Simulation summary

Task: estimate the r²SCAN+rVV10 result for the perovskite modification of CaTiO$_3$ ((111) film at 0% biaxial strain, space group Pnma) (remark: not checked against measurements; its symmetry isn't settled).
Answer: calculated band gap 2.80 eV

Task: estimate the PBEsol result for the band of the Si-H stretch of SiH bonded to two Ge (one mode per cell) at the reacting site after the step H* + H* → H2(g) (with both atoms from the first of two neighbouring top atoms that aren't dimerised (SiH-H and SiH-H); each site atom also has an outer H) on H-covered Ge(001)-2×1, with its top layer of Si (2.6 nm² cell) (remark: the product may have lower forms).
Answer: harmonic wavenumber 2094 cm-1

Task: estimate the HSE06 on r²SCAN geometries result for Al$_2$O$_3$ (R$\bar{3}$c) (corundum-type structure, in shear on (01-12) along [0-111], other stresses relaxed) (remark: the same calculation in r2SCAN missed its lab check).
Answer: ideal shear strength (estimated at r2SCAN's peak strain) 29.9 GPa

Task: estimate the PBEsol result for SrCo$_2$Al$_9$ (P6/mmm) (r2SCAN structure).
Answer: ballistic conductance per area (across the (0001) plane) 0.269 ×10¹⁵ S/m², ballistic conductance per area (across the (10-10) plane) 0.192 ×10¹⁵ S/m², ballistic conductance per area (across the (11-20) plane) 0.188 ×10¹⁵ S/m² and ballistic conductance per area (across the (10-11) plane) 0.265 ×10¹⁵ S/m²

Q: What does rev-vdW-DF2 give for the reaction AlH(CH3)2Br* → AlH(CH3)2* + Br* on Al-terminated Al3Ti(110) (remark: this method missed its lab check)?
A: The activation barrier from the adsorbed reactant is 0.18 eV.

Q: What does PBE0-D3(BJ)//ωB97X-D3(BJ) give for the gas-phase ligand exchange Pt(acac)2 + AlCl3 → Pt(acac)Cl + Al(acac)Cl2 (acac: acetylacetonate) (remark: not checked against measurements)?
A: The activation enthalpy at 298 K (from separated reactants, singlet path) is 17.4 kJ/mol.

Task: estimate the PBE0-D3(BJ) result for the gas-phase reaction AlMe2(nBu) → AlHMe2 + C4H8 (C4H8: 1-butene) (remark: the same calculation in ωB97M-V missed its lab check; the saddle lies below the separated products).
Answer: activation enthalpy at 298 K (one step) 113.1 kJ/mol and activation entropy at 298 K and 1 bar (one step) -8 J/(mol K)

Task: estimate the HISS result for a near-interface Si DB (three Si back bonds) with extra H in Si$_2$N$_2$O/Si(001) (1.0 Å into the Si from interface 2) (remark: one site in one model; a lower structure may be missing; the same calculation in HSE06 missed its lab check).
Answer: binding energy (positive if bound) relative to a free H atom (charge 0 before and after) 3.36 eV, binding energy (positive if bound) relative to a free H atom (Fermi level at the VBM of Si) 3.28 eV, binding energy (positive if bound) relative to a free H atom (Fermi level at mid-gap of Si) 3.36 eV and binding energy (positive if bound) relative to a free H atom (Fermi level at the CBM of Si) 3.22 eV

Task: estimate the r²SCAN+rVV10//rev-vdW-DF2 result for the reaction 9/4 RhSi(s) + SiH3Cl(g) → 3/4 Rh3Si4(s) + 1/4 SiCl4(g) + 3/2 H2(g) (remark: not checked against measurements).
Answer: electronic reaction energy -0.24 eV, reaction free energy with each gas at 1 bar (200 °C) -0.56 eV, reaction free energy with each gas at 1 bar (300 °C) -0.62 eV and reaction free energy with each gas at 1 bar (400 °C) -0.68 eV

Q: What does r²SCAN+rVV10 give for a 2-atom Ir cluster on Ir(111) (unreacted with the surface) (remark: this method missed its lab check)?
A: The energy of the heaped or upright form less the flat-lying form is 2.28 eV.

Q: What does PBEsol give for In_2 cluster on the clean GaN(10$\bar{1}$0) surface (lowest form found, unreacted with the surface) (remark: the same calculation in r2SCAN+rVV10 missed its lab check)?
A: The binding energy per atom against isolated adatoms (positive if bound) is 0.20 eV, the energy to detach one atom as an isolated adatom is 0.40 eV and the binding energy per atom against free atoms (positive if bound) is 2.34 eV.

Task: estimate the scalar-relativistic r²SCAN result for the P–Pt pair (neutral atoms, isolated) (lowest electronic state found, positive if the Pt end is positive).
Answer: dipole moment (1.2 Å apart) -0.62 D, dipole moment (1.3 Å apart) -0.11 D, dipole moment (1.4 Å apart) 0.19 D, dipole moment (1.5 Å apart) 0.38 D, dipole moment (1.6 Å apart) 0.48 D and dipole moment (1.8 Å apart) 0.54 D

Q: What does r²SCAN+rVV10//rev-vdW-DF2 give for SiF* + H* → HF* + Si* on the mixed cobalt–silicon-terminated (100) surface of CoSi (remark: the same calculation in rev-vdW-DF2 missed its lab check; the slab's lower magnetic state isn't used)?
A: The activation barrier from the separately adsorbed reactants is 1.81 eV.

Task: estimate the RPBE//rev-vdW-DF2 result for C$_2$H$_5$* + O* → CH$_3$CH* + OH* on Mo(111) (remark: not checked against measurements).
Answer: reaction energy (each species adsorbed separately) 0.33 eV

Task: estimate the r²SCAN+rVV10//PBE0-D3(BJ) result for the gas-phase reaction Al(N(CH3)2)Br2 → Al(N(CH3)2)Br + Br (remark: not checked against measurements).
Answer: reaction enthalpy at 298 K 416.5 kJ/mol

Q: What does r²SCAN+rVV10 give for a nonpolar o-phase (Pbcn) Hf$_{0.5}$Zr$_{0.5}$O$_2$ (101) film with 12 layers of metal ions and vacuum on both sides (indexed on a 4.9 × 5.7 × 5.2 Å cell, Hf and Zr in alternate planes, bare) (remark: not checked against measurements)?
A: The mean bond length in cation layer 1 (counted from the face with the higher vacuum level) is 2.108 Å, the mean bond length in cation layer 2 (counted from the face with the higher vacuum level) is 2.117 Å, the mean bond length in cation layer 3 (counted from the face with the higher vacuum level) is 2.087 Å, the mean bond length in cation layer 4 (counted from the face with the higher vacuum level) is 2.088 Å, the mean bond length in cation layer 5 (counted from the face with the higher vacuum level) is 2.086 Å and the mean bond length in cation layer 6 (counted from the face with the higher vacuum level) is 2.089 Å.

Task: estimate the HSE06 on r²SCAN geometries result for an O atom (bonded to 3 Ga at 1.86 to 1.91 Å) in amorphous Ga$_2$O$_3$ (defect-free, quenched sample 1) (remark: such values missed their lab check; a learned potential made the glass).
Answer: quadrupole coupling C_Q of ¹⁷O 4.58 MHz

Task: estimate the detailed balance with unit sticking on r²SCAN+rVV10//rev-vdW-DF2 result for Al(C$_2$H$_5$)$_2$Cl on the Al-terminated (100) surface of RuAl (remark: the same calculation in rev-vdW-DF2 missed its lab check on binding energies).
Answer: log10 of the desorption rate constant in s⁻¹ (200 °C) -3.0, log10 of the desorption rate constant in s⁻¹ (300 °C) 0.8 and log10 of the desorption rate constant in s⁻¹ (400 °C) 3.4

Task: estimate the r²SCAN+rVV10 result for Pd$_\text{i}$ in tetragonal SnO.
Answer: distance from the Pd atom to its nearest neighbour, Sn (charge 0) 2.49 Å

Q: What does B2GP-PLYP-D3(BJ)//ωB97X-D3(BJ) give for gaseous Mo(iPr)Cl5 (name: pentachloro(isopropyl)molybdenum) (remark: not checked against measurements)?
A: The vertical ionization energy is 9.52 eV, the adiabatic ionization energy (the cation is rearranged) is 6.79 eV, the adiabatic electron affinity is 3.71 eV and the anion vertical detachment energy is 3.90 eV.

Task: estimate the optB88-vdW//rev-vdW-DF2 result for the reaction CH3* → CH2* + H* on Al/Ni-terminated NiAl(110) precovered with 8.5 CH3 per nm² (0.94 nm² cell) (remark: not checked against measurements; the layer rearranges into a higher form than its reference, and a lower one may exist).
Answer: reaction energy (each species adsorbed separately) 0.30 eV

Q: What does TASK give for a dangling bond on an O atom bonded to two Al, near the interface between amorphous Al$_2$O$_3$ and 1L WSe$_2$ (1.5 Å into the amorphous Al2O3 from interface 1) (remark: one site in one model; shallow levels aren't counted; a metastable neutral radical may be missing)?
A: The stable charge across the gap of monolayer WSe2 is -1 e.

Q: What does LC-ωPBE-D3(BJ)/SMD//B3LYP-D4 give for the aqueous cleavage of the Si-C bond of Si(OH)3-CH2OH (a cluster model of a low-k film, as made or after a plasma) by F⁻ (3 further explicit waters, etchant at 1 mol/L, associative path) (remark: this method missed its lab check)?
A: The Gibbs energy barrier at 25 °C (largest rise from the reactants or any minimum reached first) is 157.6 kJ/mol and the log10 of the Eyring rate per bond in s⁻¹ (25 °C, 1 mol/L of etchant) is -14.8.

Q: What does r²SCAN-D4//ωB97X-D3(BJ) give for the gas-phase dissociative electron attachment e⁻ + AlBr3(PMe3) → AlBr2(PMe3)⁻ + Br (remark: not checked against measurements)?
A: The thermochemical threshold energy at 0 K is 3.13 eV.